Calculated properties

RPBE//rev-vdW-DF2 gives the reaction Si2H6* → 2 SiH3* on Ni/Si-terminated NiSi(111) precovered with 1.9 (EtCp) per nm² (A = 1.54 nm²) (remark: the barrier may be far too high, as the top wasn't joined to the reactant; no saddle, as the path falls straight to the products) an energy of the proposed path's top above the separately adsorbed products of 2.35 eV.
PBEsol on r²SCAN geometries gives vacancy-assisted Pd migration in AlSc (Pm-3m) (replacing aluminum, with an aluminum-site vacancy as its partner) (remark: the same calculation in r2SCAN missed its lab check; the whole cell distorts, so it may depend on the cell's size; an upper bound) an activation energy of diffusion at a fixed vacancy concentration of 2.43 eV.
HSE06 hybrid DFT gives a substitutional Mg impurity at the Al site next to a substitutional Zr impurity at the Al site in AlN (minimum-energy configuration at every charge state) (remark: not checked against measurements) a lowest principal value of the elastic dipole (positive if it expands the crystal) (charge 0) of 10.3 eV, a middle principal value of the elastic dipole (positive if it expands the crystal) (charge 0) of 19.7 eV and a highest principal value of the elastic dipole (positive if it expands the crystal) (charge 0) of 21.0 eV.
PBEsol on HSE06 geometries predicts that Al on Ti's site next to interstitial H in tetragonal SrTiO3 (I4/mcm) (charge +1, spin 1/2, about C1 symmetry, nucleus: O with 1 Al at 1.89 Å, 1 Ti at 2.17 Å and 2 Sr at 2.67 to 2.81 Å, with the most spin) (remark: some of the distortion may be the host's own) has an isotropic ¹⁷O hyperfine coupling a of -24.7 MHz, an axial ¹⁷O hyperfine coupling b (A∥ = a + 2b) of -59.6 MHz, a quadrupole coupling eQVzz/h of ¹⁷O of -6.18 MHz and a net spin on the atom (in its Voronoi cell) of 0.396 electrons.
HSE06 hybrid DFT predicts that a substitutional Si impurity at the Se site in MgSe4Zn3 (P-43m) (ordered alloy) (remark: a further charge may be stable; a charge may not be stable) has a lowest stable charge of -2 e.
HSE06 hybrid DFT gives Si on Hf's site in HfO2 (Pca21) (net spin 0 μB at charge 0 and 1 μB at charge -1, in a metastable form at charge 0) (remark: from an extrapolated curve; such barriers missed their lab check, and real ones can be far lower) a classical capture barrier from the configuration-coordinate curves (electron capture at charge 0) of 0.07 eV, a Marcus capture barrier (electron capture at charge 0) of 0.07 eV and a Marcus capture barrier (hole capture at charge -1) of 1.25 eV.
r²SCAN+rVV10 predicts that the reaction Si-O + HF → Si-F + H-O of one molecule with one Si-O bond in glassy Y2Si2O7 (before the reactant molecule is introduced, at a 1.64 Å bond chosen as representative, target Si bound to 4 O, leaving-group O shared by 2 Si with a bridging angle of 134°) (remark: a learned potential made the glass) has a Bader charge of the attacked Si of 3.22 e and a Bader charge of the leaving O of -1.64 e.
LAK on r²SCAN+rVV10 geometries predicts that Sn-substituted 2H-MoS2 (P63/mmc, 4.17% of Mo replaced, N_Sn = 7.7×10²⁰ cm⁻³) (bulk vdW solid, neutral dopant array, undoped-host lattice parameters from r2SCAN+rVV10, site point group mm2, SOC off) (remark: not checked against measurements) has a calculated band gap of the undoped host of 1.080 eV.
harmonic transition-state theory on r²SCAN+rVV10//rev-vdW-DF2 predicts that HCOOH(ads) → HCOO(ads) + H(ads) on acetylacetonate-covered Mo(321) (1.8 ligands/nm²) (1.67 nm² cell, acac: acetylacetonate) (remark: the same calculation in rev-vdW-DF2 missed its lab check on clean surfaces' barriers; the layer has a lower arrangement that the search missed; any barrier to entering the layer is left out) has a log10 of the reaction probability per collision from the gas (300 °C, if the layer doesn't block it) of 0.0.
harmonic transition-state theory on RPBE//rev-vdW-DF2 predicts that the reaction Rh(EtCp)* + H* → Rh* + EtCpH* on Rh(211) (EtCpH: 1-ethylcyclopentadiene) (remark: an adsorbate's ring lies on the surface, and has nearly left its metal; the saddle is only one stage's, and another may be higher; DFT didn't follow the whole path; the saddle is mainly another motion than the bond's breaking) has a log10 of the forward rate constant in s⁻¹ (200 °C, per site at unit coverages) of -0.7, a log10 of the forward rate constant in s⁻¹ (300 °C, per site at unit coverages) of 1.5 and a log10 of the forward rate constant in s⁻¹ (400 °C, per site at unit coverages) of 3.1.
r2SCAN meta-GGA gives Br migration by the interstitial mechanism in ZrSiO4 (I41/amd) (path: the lowest for long-range travel along one line, charge +1) (remark: a rival form or path lies close; not checked against measurements) a migration volume (positive if pressure raises the barrier) of 3.7 Å³, a slope of the migration barrier with tensile biaxial strain in the (001) plane of -127 meV/%, a slope of the migration barrier with tensile strain under uniaxial stress along [100] (minimum over orientations) of -193 meV/% and a slope of the migration barrier with tensile strain under uniaxial stress along [100] (maximum over orientations) of 71 meV/%.
r2SCAN meta-GGA gives a substitutional Tc impurity at the Ga site in GaP (minimum-energy configuration at every charge state) (remark: not checked against measurements) a relaxation volume (charge +1, Fermi level at the valence band top) of 0.2 Å³, a relaxation volume (charge +1, Fermi level at the conduction band bottom) of -2.9 Å³, a slope of the formation energy with tensile biaxial strain in the (001) plane (charge +1, Fermi level at the valence band top) of -1 meV/% and a slope of the formation energy with tensile strain under uniaxial stress along [110] (charge +1, Fermi level at the valence band top) of -1 meV/%.
DFT (PBEsol) gives RP Ba4Ti3O10 ((001) film at 0% biaxial strain, space group Fmm2, the ideal Ruddlesden-Popper cell's axes a ≤ b, single domain at 0 K and fixed strain) (remark: the same calculation in r2SCAN+rVV10 missed its lab check; the cell is polar, so this may be a frozen ferroelectric's response) a permittivity between fields of ±1 MV/cm (normal to the film) of 39.0, a polarization induced by 1 MV/cm (normal to the film) of 3.37 μC/cm² and an energy density stored at 1 MV/cm (normal to the film) of 1.68 J/cm³.
HSE06 ΔSCF gives an O atom (bonded to 3 Zr at 2.08 to 2.18 Å; 2.6 Å from the defect's centre; 4.5 Å into the amorphous ZrO2 from the other interface) at an O vacancy (charge 0; 5.5 Å into the amorphous ZrO2 from the interface) in a stack of amorphous ZrO2 on amorphous Al2O3 (remark: atoms' shifts narrowly missed their lab check; one small model of the interface) a core-level O 1s binding-energy shift (relative to the mean line inside the amorphous ZrO2 without the defect) of -0.17 eV.
r2SCAN meta-GGA predicts that Au migration by the vacancy mechanism in Al (Fm-3m) (path: the lowest for long-range travel, on Al's site, paired with a vacancy of Al) (remark: a rival form or path lies close; the same calculation in PBEsol missed its lab check) has a migration volume (positive if pressure raises the barrier) of 4.2 Å³, a slope of the migration barrier with tensile biaxial strain in the (111) plane (minimum over orientations) of -33 meV/%, a slope of the migration barrier with tensile biaxial strain in the (111) plane (maximum over orientations) of -19 meV/%, a slope of the migration barrier with tensile strain under uniaxial stress along [100] (minimum over orientations) of -49 meV/% and a slope of the migration barrier with tensile strain under uniaxial stress along [100] (maximum over orientations) of 12 meV/%.
r²SCAN+rVV10//rev-vdW-DF2 predicts that the reaction SiBr2CH3* → SiBrCH3* + Br* on Mo/Si-terminated tetragonal MoSi2(110) (remark: not checked against measurements) has a reaction energy (each species adsorbed separately) of 0.10 eV.